otherwise H-covered Si(001)-2×1, band of the umbrella of GeH3 bonded to Si (mixed with the umbrella of GeH3 bonded to Ge; one mode per cell) at the reacting site after the step Ge2H6(g) → GeH3* + GeH3* (at the two atoms of one dimer (bare Si and bare Ge)), 2.4 nm² cell by PBEsol (remark: not checked against measurements; the product may have lower forms; rough, from few k-points) => infrared intensity per cell, sum of the two in-plane polarizations 7.2 km/mol
Ga_As near the Al$_2$O$_3$/cation-terminated In$_{0.5}$Ga$_{0.5}$As(001) interface, 0.7 Å into the In0.5Ga0.5As from interface 2, the lower cation-terminated (001) face of In0.5Ga0.5As against Al2O3, at a site bonded to 2 Ga + 2 In by TASK (remark: one site in one model; shallow levels aren't counted; includes a wider rearrangement of the stack; the defect moves or rebonds away from this site; its depth differs with its charge) => equilibrium charge state with E$_F$ = E$_{VBM}$ of In$_{0.5}$Ga$_{0.5}$As 2 e, equilibrium charge state with E$_F$ at the conduction band edge of In$_{0.5}$Ga$_{0.5}$As -2 e
gaseous ZnMe(StBu), name: (tert-butanethiolato)(methyl)zinc by binary-encounter-Bethe (BEB) theory on G0W0 levels//ωB97X-D3(BJ) (remark: this method missed its lab check) => maximum total electron ionization cross section σ$_{max}$ 22.0 Å²
H_i in a-In-Sn-O (In:Sn = 5:1), 155-atom sample no. 4 by HSE06 (remark: a learned potential made the glass; not checked against measurements; the RPA puts such levels lower in energy) => (+1/-1) transition level below the conduction band minimum (most stable site for each charge state, hydride only for charge -1) -1.34 eV, (+1/-1) charge transition level below the conduction band minimum, between the most stable site of each charge state -0.90 eV
Q³ α-cristobalite SiO$_2$(101) surface (4.9 SiOH nm⁻²), band of the Si-O stretch of OH bonded to Si (mixed with the motion of the slab's own bonds; the lower in wavenumber of 2 such; one mode per cell) at the reacting site after the step O-Hf(C5H5)(NMe2)2* → O-HfH(C5H5)(NMe2)* + MeN=CH2 (earlier: HfCp(NMe2)3 binds at O-H and loses NMe2 as HNMe2), 1.6 nm² cell by r2SCAN+rVV10 (remark: the product may have lower forms) => ⟨d⟩ of the stretching bonds 1.628 Å, Cartesian interatomic force constant along the bond 26.2 eV/Å², proportion of the band due to the named motion 74 %
conversion of surface-bound CH$_3$CH$_2$OH to surface-bound CH$_3$CH$_2$O and one H adatom on Mo(110) with acac preadsorbed at an areal density of 2.3 nm⁻², 1.75 nm² cell, acac: acetylacetonate by rev-vdW-DF2 (remark: not checked against measurements; the layer has a lower arrangement that the search missed) => energy change of the surface reaction, each species adsorbed on its own -1.38 eV
initially clean W(110) carrying 14.2 F per square nanometre, one impact of a neutral 25 eV Ar atom, incident along the normal, on a line that passes 1.68 Å from F 1.6 Å above the top and 1.37 Å from F 1.3 Å above the top, slab at 0 K, depths below the host's highest atom, negative above it by r2SCAN molecular dynamics (remark: one trajectory, not a mean) => distance from the impinging particle to its closest neighbor after 1.2 fs of simulation time 3.24 Å, distance from the impinging particle to its closest neighbor after 7.1 fs of simulation time 2.71 Å, distance from the impinging particle to its closest neighbor after 13 fs of simulation time 2.25 Å, distance from the impinging particle to its closest neighbor after 19.1 fs of simulation time 1.87 Å, distance from the impinging particle to its closest neighbor after 27.1 fs of simulation time 1.87 Å, distance from the impinging particle to its closest neighbor after 38.5 fs of simulation time 2.00 Å
non-crystalline InGaZnO$_4$, O vacancy holding one H (charge 0; as H on metal; the missing O was bonded to 1 Ga and 2 Zn; nearest metals Ga at 1.9 Å, Zn at 1.9 Å, Zn at 2.2 Å, Zn at 3.4 Å and Ga at 3.8 Å) by HSE06 (remark: not checked against measurements; a learned potential made the glass; it may ionize in a larger cell) => energy above the average of the two neighbouring charge states (positive values indicate a form that is never stable) 1.03 eV
amorphous oxide with a metal composition of In:Ga:Zn = 1:4:1, Zn atom (bonded to 4 O; to 5 O without the defect; 2.71 Å from the defect) at an O vacancy holding one H (charge +1; as H on metal; the missing O was bonded to 2 Ga and 1 Zn; nearest metals Ga at 1.7 Å, Ga at 2.2 Å, Zn at 2.7 Å, Ga at 2.9 Å and Ga at 3.5 Å) by HSE06 on r2SCAN geometries (remark: such values missed their lab check; a learned potential made the glass) => ⁶⁷Zn quadrupole coupling C_Q (eQV_zz/h) 27.0 MHz
gas-phase dissociative electron attachment e⁻ + Sb(OH)(OiPr)2 → Sb(OiPr)2 + OH⁻ by PBE0-D3(BJ)//ωB97X-D3(BJ) (remark: not checked against measurements) => reaction threshold energy from thermochemistry at 0 K 2.13 eV
m-zirconia, defect pair of silicon on the zirconium site and niobium on the zirconium site, charge 0, spin 1/2, about C1 symmetry, nucleus: Zr with 7 O at 2.03 to 2.31 Å, 3.94 Å from the atom with the most spin by PBEsol on HSE06 geometries (remark: hardly checked against measurements for such a metal; the isotropic part lacks core polarization) => ⁹¹Zr dipolar hyperfine term T (A∥ = a$_{iso}$ + 2T) -0.64 MHz
N$_2$O on Cp-precovered Ir(111) (1.9 Cp/nm²), 1.61 nm² cell by RPBE//rev-vdW-DF2 (remark: the same calculation in rev-vdW-DF2 missed its lab check on clean surfaces; the layer rearranges into a lower form than its reference; the clean surface's cell may differ in width) => adsorption energy relative to that on the clean surface (positive = destabilized) -0.15 eV
step MoF$_5$* + H* → MoF$_4$* + HF* on Mo$_5$Si$_3$(110) with Si termination by r2SCAN+rVV10//rev-vdW-DF2 (remark: the same calculation in rev-vdW-DF2 missed its lab check; a much lower path may exist) => barrier height from the separately adsorbed reactants 2.60 eV
hydrogen interstitial (H_i) in a-In-Ga-Zn-O with In:Ga:Zn = 3:1:1 by HISS (remark: a learned potential made the glass; the activation energy is too high, to judge by measurements) => sample-to-sample standard deviation of the long-range migration barrier out of the deepest site, charge state +1 0.10 eV
amorphous oxide with a metal composition of In:Ga:Zn = 2:1:2, Zn atom (bonded to 5 O at 1.95 to 2.09 Å), defect-free, quenched sample 5 by r2SCAN with semicore states (remark: such values missed their lab check; a learned potential made the glass) => ⁶⁷Zn quadrupole coupling C_Q (eQV_zz/h) -6.1 MHz
β-silicon nitride [P6$_3$/m, No. 176], defect pair of a silicon-on-nitrogen antisite and magnesium on the silicon site, on the N site with 3 Si neighbours at a mean 1.73 Å, net spin 0 μB at charge +1 and 1 μB at charge 0 by HISS (remark: such values missed their lab check) => energy released on relaxing charge state +1 from the equilibrium geometry of charge state 0 to its own 1.03 eV, electron–phonon coupling strength (Huang–Rhys factor) in charge state +1, from the geometry of charge state 0 23, 1D effective phonon energy ħΩ, charge +1, +1/0 CCD 38 meV, energy released on relaxing charge state 0 from the equilibrium geometry of charge state +1 to its own 1.08 eV, electron–phonon coupling strength (Huang–Rhys factor) in charge state 0, from the geometry of charge state +1 24, 1D effective phonon energy ħΩ, charge 0, +1/0 CCD 40 meV
combined attack of HF and H$_3$O⁺ in water that cleaves the Zr–N bond of the oxidized zirconium nitride surface model Zr(OH)$_3$-NHZr(OH)$_3$, 3 further explicit waters, etchant at 1 mol/L, its parts already together, a path on which the metal first binds the new group by r2SCAN-D4/SMD//B3LYP-D4 (remark: this method missed its lab check; includes the metal's uptake of water; the metal may hold too few waters; forms with a further bridge, which can be much lower, were left out) => Gibbs energy change ΔG for forming the prereaction complex from the separated reactants at 25 °C -189.7 kJ mol⁻¹, free energy at 25 °C of the transition state TS2 for Zr–N cleavage with 2-fold H transfer relative to the reactants at infinite separation -176.4 kJ mol⁻¹, relative free energy of the product complex (PC) at 25 °C, with the sum of the isolated reactants set to zero -301.0 kJ mol⁻¹
SiCl$_4$ adsorbed on the Cl-precovered (6.8 nm⁻²), Co/Si-terminated CoSi(100) surface, 1.17 nm² cell by RPBE//rev-vdW-DF2 (remark: the same calculation in rev-vdW-DF2 missed its lab check on clean surfaces) => adsorption energy E$_{ads}$ (negative = bound) 0.28 eV
pre-reactive complex in the gas-phase reaction of HfI$_4$ with (CH$_3$)$_3$CNH$_2$ forming Hf((CH$_3$)$_3$CNH)I3 and HI, singlet by ωB97X-D3(BJ) => S − S(separated reactants) at 298 K and 1 bar -171.4 J/(mol K), Hirshfeld group charge Q of the atoms originating from the first reactant -0.22 e
conversion of surface-bound CH$_3$CH(CH$_3$)OH to surface-bound CH$_3$CH(CH$_3$)O and one H adatom on Ru(0001) with acac preadsorbed at an areal density of 2.5 nm⁻², 1.59 nm² cell, acac: acetylacetonate by rev-vdW-DF2 (remark: this method missed its lab check on clean surfaces' barriers; the barrier may be too high, as the path starts above the reactants' lowest state) => activation energy from the adsorbed reactant 0.91 eV
C2H4 adsorbed on Rh(100) by optB88-vdW//rev-vdW-DF2 (remark: the same calculation in rev-vdW-DF2 missed its lab check) => adsorption energy E$_{ads}$ (negative = bound) -1.40 eV, E$_f$ (vs. CH$_4$(g), H$_2$(g)) 0.92 eV
glassy GeSe, reaction Ge-Se + H2O → Ge-OH + H-Se of one molecule with one Ge-Se bond, at one 2.37 Å bond picked as typical, with the attacked Ge bonded to 2 Se and 2 Ge, and the leaving Se to 2 Ge at an angle of 107° to the bond, in the product by r2SCAN+rVV10 (remark: a learned potential made the glass) => partial charge of the attacked germanium from Bader analysis 0.85 e, net atomic charge of the leaving Se from Bader analysis -0.26 e, Bader effective charge of the O atom originating from the molecule -1.24 e, partial charge (Bader) on the transferred H -0.07 e
hafnium silicate (HfSiO$_4$) [I4$_1$/amd, No. 141], titanium on the hafnium site, charge -1, spin 1/2, about D2d symmetry, nucleus: Ti with 8 O at 2.12 to 2.27 Å, part of the defect and with the most spin by r2SCAN on HSE06 geometries (remark: transition-metal guests' couplings missed their lab check; the orbital term is left out, and may be large; in a test radical the isotropic part was over 25% off the all-electron value) => ⁴⁷Ti anisotropic hyperfine coupling b (A∥ = a + 2b) 17.6 MHz
reaction Al(CH3CH(CH2)CH3)Cl2* → Al(CH3CH(CH2)CH3)Cl* + Cl* on Al/Cu-terminated η2-CuAl(001) (axes b < c < a) by rev-vdW-DF2 (remark: this method puts whole depositions too far uphill) => energy change of the surface reaction, each species adsorbed on its own 0.25 eV
non-crystalline In-Ga oxide of metal composition In:Ga = 1:1, Ga atom (neighbours O at 1.83, 1.87, 1.87 and 2.29 Å; H at 1.73 Å; nearest metal Ga at 3.09 Å; 1.73 Å from the defect) at an O vacancy holding two H (charge +2; as one H on metal and a hydroxyl; the missing O was bonded to 3 Ga; nearest metals Ga at 1.9 Å, Ga at 2.0 Å, Ga at 2.4 Å, In at 3.3 Å and Ga at 3.3 Å) by LAK ΔSCF on r2SCAN geometries (remark: not checked against measurements; a learned potential made the glass; without the cell's charged background, about 0.2 eV higher per unit of positive charge) => ΔE$_B$(Ga 2p) with respect to the pristine-film Ga average 0.68 eV
non-crystalline Ga-Zn oxide of metal composition Ga:Zn = 2:1, 14 non-hydroxyl O atoms (those within 4 Å of the defect) at interstitial H (charge -1; as a hydroxyl; nearest metals Ga at 2.4 Å, Zn at 2.4 Å, Zn at 2.5 Å, Ga at 3.0 Å and Ga at 3.4 Å) by r2SCAN (remark: not checked against measurements; a learned potential made the glass; metals trap two of the electrons; includes a lasting rearrangement of the glass; without the cell's charged background, about 0.2 eV higher per unit of positive charge) => mean initial-state O 1s core-level shift (CLS) in binding energy vs. the same atoms without the defect 0.09 eV
diffusion of the Si self-interstitial along the coincidence interface of B20 CoSi(001) with Ti-terminated TiN(111), matched at 6:15 surface cells, rotated by 0°, TiN strained by 1.5% and -2.4% by PBEsol (remark: the same calculation in r2SCAN missed its lab check; an idealized interface; not relaxed in its magnetic state; the defect's lowest form includes an antisite, and might come apart; the interface was relaxed in a higher electronic state) => migration barrier along the easiest direction, referenced to bulk 0.97 eV
reaction Ti(N(CH3)2)2Cl2* → Ti(CH3NCH2)(N(CH3)2)Cl2* + H* on Al-terminated Al3Ti(110) precovered with 8.6 Cl per nm², 1.4 nm² cell by RPBE//rev-vdW-DF2 (remark: the surface itself rearranges; may include a further rebuilding of the surface; the layer is metastable; the reactant is unbound in this method, so this means little) => activation energy from the adsorbed reactant 1.63 eV
Sn-substituted Pbca ZrO$_2$ (antipolar orthorhombic), Sn/(all cations) = 6.25%, clamped to the polar phase's (111) plane at 0% biaxial strain, in its own lowest orientation, one quasi-random Zr30Sn2O64 cell by HSE06 on r2SCAN+rVV10 geometries (remark: not checked against measurements) => calculated E$_g$ (counting any defect levels) 5.26 eV
unmodified β-Ga$_2$O$_3$(010) surface, reaction GaCl3(CO)* + CO(g) → GaCl3(CO)2* at a top Ga atom (originally bonded to 3 O), 1.37 nm² cell by HSE06-D3(BJ)//r2SCAN+rVV10 (remark: not checked against measurements; a state may be metastable; the surface is metastable, as it has a lower form) => ΔE of ligand uptake 0.14 eV
hydroxylated m-HfO$_2$ ($\bar{1}$11) with 2.3/nm² terminal OH and 2.3/nm² bridging OH, subsequently modified by adding HF (0.8/nm²), recoil ejection of F from the surface, kick along the outward normal to the F atom, which has 1 F-Hf bond to the surface and lies 0.16 Å below the highest atom, 1.31 nm² cell at 0 K by PBEsol on r2SCAN geometries (remark: not checked against measurements) => unrelaxed binding energy of F (cost of removal as a neutral atom, all atoms fixed) 7.45 eV
tantalum disilicide (TaSi$_2$) [P6$_2$22, No. 180], hydrogen interstitial defect, most stable site, H next to 2 Si and 2 Ta, H taken from H2 gas by r2SCAN+rVV10 on rescaled r2SCAN geometries (remark: not checked against measurements) => solution energy without ZPE correction 0.97 eV, E$_{sol}$ incl. r2SCAN ZPE 1.04 eV